{"compound": "HCN adsorbed on Ir(100)", "method": "detailed balance with unit sticking on r2SCAN+rVV10//rev-vdW-DF2", "remark": "the same calculation in rev-vdW-DF2 missed its lab check on binding energies", "desorption rate constant at 200 °C, log10(k/s⁻¹)": -9.1, "desorption rate constant at 300 °C, log10(k/s⁻¹)": -4.5, "desorption rate constant at 400 °C, log10(k/s⁻¹)": -1.3}
{"compound": "CH2CHCHCH2 on Hf/N-terminated HfN(100)", "method": "detailed balance with unit sticking on optB88-vdW//rev-vdW-DF2", "remark": "the same calculation in rev-vdW-DF2 missed its lab check on binding energies", "desorption rate constant at 200 °C, log10(k/s⁻¹)": -9.3, "desorption rate constant at 300 °C, log10(k/s⁻¹)": -4.6, "desorption rate constant at 400 °C, log10(k/s⁻¹)": -1.3}
{"compound": "SiH3Cl adsorbed on Sc/Si-terminated ScSi(010) (axes c < a < b)", "method": "detailed balance with unit sticking on optB88-vdW//rev-vdW-DF2", "remark": "the same calculation in rev-vdW-DF2 missed its lab check on binding energies; some starts fell apart, so it may be short-lived", "desorption rate constant at 200 °C, log10(k/s⁻¹)": 3.2, "desorption rate constant at 300 °C, log10(k/s⁻¹)": 5.5, "desorption rate constant at 400 °C, log10(k/s⁻¹)": 7.0}
{"compound": "Al(CH3)2Cl* on Al-terminated D0₂₃ (tI16) ZrAl3(110)", "method": "detailed balance with unit sticking on rev-vdW-DF2", "remark": "this method missed its lab check on binding energies; some starts fell apart, so it may be short-lived", "desorption rate constant at 200 °C, log10(k/s⁻¹)": 2.9, "desorption rate constant at 300 °C, log10(k/s⁻¹)": 5.5, "desorption rate constant at 400 °C, log10(k/s⁻¹)": 7.3}
{"compound": "SiH2Cl2/Rh(100)", "method": "detailed balance with unit sticking on rev-vdW-DF2", "remark": "this method missed its lab check on binding energies; some starts fell apart, so it may be short-lived", "desorption rate constant at 200 °C, log10(k/s⁻¹)": 9.5, "desorption rate constant at 300 °C, log10(k/s⁻¹)": 10.5, "desorption rate constant at 400 °C, log10(k/s⁻¹)": 11.2}
{"compound": "Al(CH3)2Cp adsorbed on Al-terminated NiAl(100)", "method": "detailed balance with unit sticking on rev-vdW-DF2", "remark": "this method missed its lab check on binding energies; an adsorbate's ring lies on the surface, and has nearly left its metal", "desorption rate constant at 200 °C, log10(k/s⁻¹)": -8.9, "desorption rate constant at 300 °C, log10(k/s⁻¹)": -3.8, "desorption rate constant at 400 °C, log10(k/s⁻¹)": -0.3}
{"compound": "C2H2 adsorbed on Al/Cu-terminated θ-CuAl2(101)", "method": "detailed balance with unit sticking on r2SCAN+rVV10//rev-vdW-DF2", "remark": "the same calculation in rev-vdW-DF2 missed its lab check on binding energies", "desorption rate constant at 200 °C, log10(k/s⁻¹)": -6.3, "desorption rate constant at 300 °C, log10(k/s⁻¹)": -2.2, "desorption rate constant at 400 °C, log10(k/s⁻¹)": 0.6}
{"compound": "CH3NH2 adsorbed on η2-CuAl(001) terminated by Al and Cu (axes b < c < a)", "method": "detailed balance with unit sticking on r2SCAN+rVV10//rev-vdW-DF2", "remark": "the same calculation in rev-vdW-DF2 missed its lab check on binding energies", "desorption rate constant at 200 °C, log10(k/s⁻¹)": 1.8, "desorption rate constant at 300 °C, log10(k/s⁻¹)": 4.3, "desorption rate constant at 400 °C, log10(k/s⁻¹)": 6.1}
{"compound": "Al(N(CH3)2)2Cp adsorbed on the Al/Ru-terminated RuAl(110) surface", "method": "detailed balance with unit sticking on RPBE//rev-vdW-DF2", "remark": "the same calculation in rev-vdW-DF2 missed its lab check on binding energies; an adsorbate's ring lies on the surface, and has nearly left its metal", "desorption rate constant at 200 °C, log10(k/s⁻¹)": 7.4, "desorption rate constant at 300 °C, log10(k/s⁻¹)": 10.1, "desorption rate constant at 400 °C, log10(k/s⁻¹)": 11.8}
{"compound": "CH3CH2CCH adsorbed on Co/Si-terminated CoSi2(110)", "method": "detailed balance with unit sticking on optB88-vdW//rev-vdW-DF2", "remark": "the same calculation in rev-vdW-DF2 missed its lab check on binding energies", "desorption rate constant at 200 °C, log10(k/s⁻¹)": -8.1, "desorption rate constant at 300 °C, log10(k/s⁻¹)": -3.4, "desorption rate constant at 400 °C, log10(k/s⁻¹)": -0.2}
{"compound": "SiHI3 adsorbed on Mo/Si-terminated tetragonal MoSi2(110)", "method": "detailed balance with unit sticking on optB88-vdW//rev-vdW-DF2", "remark": "the same calculation in rev-vdW-DF2 missed its lab check on binding energies; some starts fell apart, so it may be short-lived", "desorption rate constant at 200 °C, log10(k/s⁻¹)": -14.5, "desorption rate constant at 300 °C, log10(k/s⁻¹)": -8.9, "desorption rate constant at 400 °C, log10(k/s⁻¹)": -5.1}
{"compound": "Al-terminated Ni2Al3(10-11) slab carrying adsorbed Al(CH3CH(CH2)CH3)Cl2", "method": "detailed balance with unit sticking on r2SCAN+rVV10//rev-vdW-DF2", "remark": "the same calculation in rev-vdW-DF2 missed its lab check on binding energies", "desorption rate constant at 200 °C, log10(k/s⁻¹)": -8.9, "desorption rate constant at 300 °C, log10(k/s⁻¹)": -4.3, "desorption rate constant at 400 °C, log10(k/s⁻¹)": -1.0}